{"formula": "TaNi3", "sg": "Pm-3m", "case": "on the lattice of TaRh3", "xc": "LDA", "net moment [μB per atom]": 0.0}
{"formula": "Sc2SbS", "sg": "R-3m", "xc": "r2SCAN", "elastic Debye temperature [K]": 397.7}